Si(110) with H termination away from the reaction site, reaction GeH2(g) → GeH2* (addition to dangling bonds; the Ge atom bridges the two sites) at two bonded surface atoms (bare Ge and bare Ge), A = 1.25 nm² per surface cell / r2SCAN+rVV10 / Ge–Ge interatomic distance in the product geometry, shorter of the two new bonds 2.43 angstrom / maximum length of the two newly formed Ge-Ge bonds in the product state 2.43 angstrom
clean Ge(001)-(2×1) under −1.5% biaxial strain, reaction Ge2H6(g) → GeH3* + GeH3* (dissociative adsorption; the two halves go to facing atoms of two dimer rows) at whichever two nearby dimer atoms give the lowest path (bare Ge and bare Ge), A = 2.48 nm² per surface cell / r2SCAN+rVV10 / Ge–Ge interatomic distance in the product geometry, shorter of the two new bonds 2.42 angstrom / maximum length of the two newly formed Ge-Ge bonds in the product state 2.43 angstrom